Calculated properties

Formula & Space group & System & Method & Remark & Result \\
\hline
corundum (aluminum(III) oxide) & - & P interstitial (P_{i}) & hybrid DFT (HSE06) & a lower state may be missing; this method missed its lab check on levels & reorganization energy for electron capture by the q = +4 defect 1.91 eV; average phonon energy for electron capture in charge state +4 95 meV; lower bound on the Huang–Rhys factor S for electron capture in charge state +4 20.1; classical energy barrier to non-radiative electron capture by the defect in charge state +4 2.21 eV; luminescence peak if a centre of charge +4 captures an electron radiatively 4.10 eV \\
amorphous In-Zn oxide (In:Zn = 1:1) & - & O atom (bonded to 3 In and 1 Zn; 3.26 Å from the defect) at interstitial H (charge +1; as a hydroxyl; nearest metals Zn at 2.2 Å, In at 2.6 Å, In at 2.7 Å, In at 2.7 Å and In at 2.9 Å) & DFT (r2SCAN) & such values missed their lab check; a learned potential made the glass & ¹⁷O quadrupole coupling C_Q (eQV_zz/h) -1.96 MHz; quadrupole asymmetry parameter η 0.87 \\
α-cristobalite SiO2(101) with 4.9 single silanols per nm² & - & one impact of a neutral 50 eV Ar atom, incident along the normal, aimed at a point 0.1 Å from the highest Si atom, on a line that passes 0.87 Å from O at the top and 1.68 Å from H 0.1 Å above the top, slab at 0 K, at the moment of the greatest force on the projectile & DFT (r2SCAN) & not checked against measurements; one trajectory, not a mean & potential energy with respect to the substrate at rest and the projectile at infinite separation 16.50 eV \\
Zn2SnO4 (P4122) with Ti on 6.25% of the Zn sites (1.5×10²¹ cm⁻³) & - & periodic array of neutral dopants, site beside 6 O, at the undoped r2SCAN lattice, site symmetry 2 & DFT (r2SCAN) & not checked against measurements & spin-orbit-induced change in the band-filling energy EF − Ec of the undoped host at equivalent rigid-band electron doping 0.000 eV \\
amorphous HfO2 bearing 6.7 fluorine atoms per square nanometer & - & As atom (bonded to 3 H, and to Hf of the surface) of intact adsorbed AsH3, surface concentration Γ = 0.84 nm⁻² & r2SCAN ΔSCF on r2SCAN+rVV10 geometries & its lab check passed, but had no case like this; one small patch, and a learned potential made the glass; the surface is metastable, as it has a lower form; its calibration, in a metal, may not carry over; a bond of the surface opens & binding energy Eb of the arsenic 3d5/2 level with respect to the vacuum level of the surface without adsorbates (calibrated to one measured line) 49.05 eV \\
germanium & - & Nb substitutional (NbGe) & DD-RSH-CAM & a further charge may be stable; this method missed its lab check & lowest stable defect charge state -1 e \\
RuSi & Pm-3m & dissolved Ni, rich limits set by the pure elements or spontaneous vacancies, ignoring other compounds & optB86b-vdW on r2SCAN geometries & the same calculation in r2SCAN missed its lab check; may not be converged with the cell's size; this route is in doubt & Ru-rich equilibrium activation enthalpy of diffusion via V_Si, with its most stable site as the zero of energy 2.81 eV; activation energy for Si-vacancy-mediated diffusion at equilibrium under Si-rich conditions, referenced to the most stable site 4.09 eV \\
monoclinic zirconium(IV) oxide & P21/c & H-Y pair (H_{i}–Y_{Zr}), charge -1, spin 1/2, about C1 symmetry, nucleus: Zr with 7 O at 2.05 to 2.29 Å, 5.7 Å from the atom with the most spin & PBEsol on HSE06 geometries & not checked against measurements; this charge is never the stable one & quadrupole interaction constant eQV_zz/h for zirconium-91 -24.8 MHz \\
a shorted capacitor of wurtzite Zn0.67Mg0.33O (0001) between Au(111) electrodes & - & 8 cation planes thick, ordered alloy with zigzag chains of the rarer cation, fcc Au strained to fit the film, abrupt single-domain model & PBEsol on r2SCAN+rVV10 geometries & the same calculation in HSE06 missed its lab check; an electrode reconstructed; a band edge may be pinned at the Fermi level & Schottky barrier for electrons ΦBn (P away from the contact) 0.75 eV; electron barrier height for polarization directed toward the interface 0.26 eV; hole barrier Φh at the interface with negative bound polarization charge 0.89 eV; hole barrier Φh at the interface with positive bound polarization charge 1.38 eV \\
bulk LaF3 & P-3c1 & etch reaction LaF3(s) + 2 CH3SH(g) → LaF(SCH3)2(g) + 2 HF(g) & r2SCAN+rVV10 & - & energy of the overall reaction per atom removed 6.41 eV \\
ScAl7N8 & Cm & Ir on Al's site, an ordered alloy, on the 2a site with 4 N neighbours at a mean 1.91 Å & G₀W₀@r2SCAN + r2SCAN relaxation energies & spin-orbit coupling matters here, and is left out; less sure for a partly filled d or f shell; a charge may not be stable; an unsure finite-size correction; the carriers may be the host's own; the host's gap may be too narrow; not converged with the cell's size; not checked against measurements & ε(+3/+2) − Ev 0.09 eV \\
gas-phase activation of HI by Ir(Me-amd)(CO)2 to give the oxidative addition product IrH(Me-amd)I(CO)2 & - & Me-amd: N,N'-dimethylacetamidinate & ωB97X-D3(BJ) & the path may end in a higher isomer of the product & Hirshfeld (stockholder) charge of iridium in the product 0.18 e \\
the second intermediate in the aqueous cleavage of the Hf-N bond of HfF3-NHHf(OH)3 (a cluster model of the oxidised surface of a nitride of Hf) by H2O2 (keeping its O-O bond) & - & 3 further explicit waters, etchant at 1 mol/L, a path on which the metal first binds the new group; at this point: with the bond whole and a new group other than water on the metal & B3LYP-D4/C-PCM & - & Hf-N bond distance (bond to the leaving group) 2.289 Å \\
Si(110) with a single hydrogen atom chemisorbed on each first-layer silicon atom & - & etch step (*Si)(*SiH)SiCl2 + HCl(g) → (*Si)SiCl3 + *SiH2 (HCl breaking the Si-Si chain bond; once the site has reacted with 1 HCl), cell area 1.25 nm² & HSE06-D3(BJ)//r2SCAN+rVV10 with a CCSD(T) cluster correction & not checked against measurements & adsorption energy E_ads before reaction (negative = exothermic) -0.22 eV \\
(Ca, Zr)-codoped w-AlN with Ca on 16.7% and Zr on 16.7% of cation sites & - & (0001) film, -3% biaxial strain, Al32Ca8Zr8N48 SQS cell, homogeneous polarization switching via the h-BN-like structure & HSE06 on r2SCAN+rVV10 geometries & - & calculated E_gap (at the transition state) 2.4 eV \\
Ga2O3 with an amorphous structure & - & O atom (bonded to 3 Ga; 3.15 Å from the defect) at an O vacancy holding two H (charge 0; as two H on metals; the missing O was bonded to 3 Ga; nearest metals Ga at 1.9 Å, Ga at 2.2 Å, Ga at 2.6 Å, Ga at 2.7 Å and Ga at 2.9 Å) & HSE06 on r2SCAN geometries & such values missed their lab check; a learned potential made the glass & ¹⁷O quadrupole coupling C_Q (eQV_zz/h) 5.10 MHz \\
wurtzite-structured Zn0.67Mg0.33O(0001) thin film with boron-terminated TiB2(0001) top and bottom electrodes shorted together & - & single-domain ordered alloy film of 8 cation planes, less abundant cation in zigzag chains, atomically sharp contacts to AlB2-type TiB2 strained to the film & r2SCAN+rVV10 & not checked against measurements; the electrode is strained by up to 7.3%; an electrode reconstructed; carriers spilled into the film in r2SCAN+rVV10, so barriers and fields reflect a pinned band edge, not the interface & Pz(film center)/Pz(bulk) 107 % \\
Ni(PF3)4* ⟶ Ni(PF3)3* + PF3* on Ni/Si-terminated NiSi(111) with an I areal density of 3.9 atoms per nm² & - & supercell area of 1.54 nm² & optB88-vdW//rev-vdW-DF2 & the same calculation in rev-vdW-DF2 missed its lab check on clean surfaces' barriers; the clean surface was searched harder than the layer & change in transition-state energy from the clean surface, with both energies relative to the gas 0.05 eV \\
rutile germanium(IV) oxide & P42/mnm & Cu at the Ge position (CuGe), charge -2, spin 1/2, about C2h symmetry, nucleus: Ge with 6 O at 1.80 to 1.93 Å, 2.83 Å from the atom with the most spin, mean of 2 alike & r2SCAN on HSE06 geometries & the isotropic part lacks core polarization & isotropic ⁷³Ge hyperfine constant 3.86 MHz; b(⁷³Ge) (hyperfine tensor with A∥ = a + 2b) 0.11 MHz \\
substitutional Rh on one Si site 0.4 Å below the Si-terminated TaSi2(10-12) surface & - & - & BEEF-vdW on rescaled rev-vdW-DF2 geometries & the same calculation in rev-vdW-DF2 missed its lab check on pure metals & formation energy of substitutional Rh on the Si site (referenced to the elemental solids) 0.52 eV; energy change on moving the impurity to this site from an equivalent site 4.2 Å below the surface -0.65 eV \\
anatase TiO2 co-doped with 1 Sc and 1 P on Ti sites per 16 formula units & - & energetically preferred among sampled configurations, mechanically free, P1 structure, axes a ≤ b of the anatase parent cell & DFT (PBEsol) & not checked against measurements & lattice constant a 3.706 Å; lattice constant b 3.826 Å; c-axis lattice constant 9.708 Å; V/Z 34.42 Å3; maximum deviation of the cell angles from 90° 0.1 ° \\
indium mononitride & P63mc & wurtzite phase, under uniaxial tensile stress in the [0001] direction & DFT (r2SCAN) & - & lateral strain ε_lat normal to the plane containing the load axis and [2-1-10] at 1% longitudinal tensile strain -0.3 %; lateral strain ε_lat normal to the plane containing the load axis and [2-1-10] at 2.5% longitudinal tensile strain -0.7 %; lateral strain ε_lat normal to the plane containing the load axis and [2-1-10] at 5% longitudinal tensile strain -1.2 %; lateral strain ε_lat normal to the plane containing the load axis and [2-1-10] at 7.5% longitudinal tensile strain -1.7 %; lateral strain ε_lat normal to the plane containing the load axis and [2-1-10] at 10% longitudinal tensile strain -2.1 %; lateral strain ε_lat normal to the plane containing the load axis and [2-1-10] at 12.5% longitudinal tensile strain -2.3 % \\
fluorinated wurtzite ZnO(10-10) slab, 11.9 F per nm² & - & surface Zn atom (bonded to 2 O and F, and to Cl of the adsorbate; 1.2 Å below the adsorbate-free surface's top heavy atom) beside reacted SiMe3Cl (split into C3H9Si (on F) and Cl (on Zn)), surface concentration Γ = 0.75 nm⁻² & PBEsol ΔSCF on r2SCAN+rVV10 geometries & its lab check passed, but had no case like this; the surface is metastable, as it has a lower form; other products may be lower & Zn 2p3/2 chemical shift referenced to the substrate's own Zn 2p3/2 line 0.26 eV \\
Pt(CH2)(CH3)(cod) adsorbed on Pt(111) & - & cod: 1,5-cyclooctadiene & RPBE//rev-vdW-DF2 & the same calculation in rev-vdW-DF2 missed its lab check; an adsorbate's ring lies on the surface, and has nearly left its metal & formation energy referenced to solid Pt and gas-phase CH4 and H2 12.04 eV \\
a-InZnO (In:Zn = 1:3) & - & O atom (bonded to 3 In and 1 Zn; 3.53 Å from the defect) at an O vacancy holding two H (charge +2; as one H on metal and a hydroxyl; the missing O was bonded to 3 In and 1 Zn; nearest metals Zn at 1.7 Å, In at 2.0 Å, In at 2.6 Å, In at 3.0 Å and In at 3.6 Å) & HSE06 on r2SCAN geometries & such values missed their lab check; a learned potential made the glass & ¹⁷O quadrupole coupling C_Q (eQV_zz/h) -1.77 MHz \\
Zn2SnO4 (P4122) doped to 3.1×10²¹ cm⁻³ with Hf on the Zn sublattice (12.5% of sites) & - & neutral dopant in a periodic supercell, site coordinated by 6 O, undoped r2SCAN lattice parameters, site symmetry 1, without SOC & DFT (r2SCAN) & not checked against measurements; another form is close in energy, and other methods may prefer it & dopant-induced energy shift of the lowest-lying state split from the valence-band edge -0.219 eV; spectral weight (SW) of the lowest of the levels split from the top of the valence band 11 %; change in energy with doping of the next-to-lowest level arising from valence band edge splitting -0.158 eV; share of the valence-band-edge spectral weight in the second-lowest split level 8 %; doping shift of the third-lowest level of the split valence-band edge -0.054 eV; weight of the third-lowest level split from the VBM 9 % \\
SiHI2* → SiHI* + I* on the Si/Ti-terminated C54-TiSi2(131) surface (lattice parameters a < b < c) & - & - & r2SCAN+rVV10//rev-vdW-DF2 & not checked against measurements & reaction energy E_rxn, non-interacting separate adsorbates -0.98 eV \\
magnesium and molybdenum co-doped GaN, rocksalt phase, at 25% and 8.33% of the cation sites, respectively & - & stress-free, Ga32Mg12Mo4N48 SQS supercell, one configuration & HSE06 on r2SCAN+rVV10 geometries & this method missed its lab check & calculated E_gap (counting any defect levels) 2.0 eV \\
H interstitial in amorphous In-Si-O (In:Si = 5:1) & - & H attached to In (1.75 Å) and a second In (2.09 Å), 2.47 Å from the closest O, charge state q = -1 & DFT (r2SCAN) & a learned potential made the glass; this method's wavenumbers just missed their lab check & highest hydrogen mode frequency, harmonic 1694 cm^-1; net atomic charge of H from Bader analysis -0.40 e \\
amorphous In-Ga-Zn-O (In:Ga:Zn = 1:2:1) & - & O vacancy holding two H (charge 0) & DFT (r2SCAN) & not checked against measurements; a learned potential made the glass; with the core hole its sign may differ; some sites include a lasting rearrangement of the glass & defect-induced change in the average initial-state 1s binding energy of the same oxygen atoms within 4 Å of the defect (mean across 8 sites) 0.01 eV; initial-state O 1s core-electron binding energy shift (ΔCEBE) from the same atoms in the defect-free host, averaged over O within 4 Å of the defect, minimum of 8 sites sampled -0.06 eV; initial-state O 1s core-electron binding energy shift (ΔCEBE) from the same atoms in the defect-free host, averaged over O within 4 Å of the defect, maximum of 8 sites sampled 0.08 eV; 1σ of the initial-state O 1s ΔBE across 8 sites (mean over O within 4 Å of the defect, vs. the same atoms without the defect) 0.05 eV \\
SiH2I2 on the bare GaAs(110) surface & - & coverage 0.74 per nm², reacted: split into SiH2I (on As) and I (on Ga), 1 I-Si bond opened & RPBE-D3//r2SCAN+rVV10 & the same calculation in r2SCAN+rVV10 missed its lab check; other products may be lower & reactive adsorption energy from the gas (negative if exothermic) -1.57 eV \\
gold & Fm-3m & solute Ni atoms & DFT (r2SCAN) & this method missed its lab check on differences between solutes & equilibrium activation enthalpy of vacancy-assisted diffusion, with its most stable site as the zero of energy 1.09 eV \\